Simulation summary

[r2SCAN] monoclinic Zn2Au2Cu3 [C2/m]: main component Vzz of the EFG tensor at Zn = 3.36 ×10²¹ V/m², asymmetry parameter η of the Zn EFG tensor = 0.56, magnitude of e²qQ/h at the Zn site = 9.91 MHz, frequency of the uppermost Zn NQR line = 2.82 MHz
[r2SCAN] tetragonal Ga2Ni2Sr [P4/nmm]: main component Vzz of the EFG tensor at Sr = 0.66 ×10²¹ V/m², asymmetry parameter η of the Sr EFG tensor = 0.00, magnitude of e²qQ/h at the Sr site = 4.88 MHz, frequency of the uppermost Sr NQR line = 0.813 MHz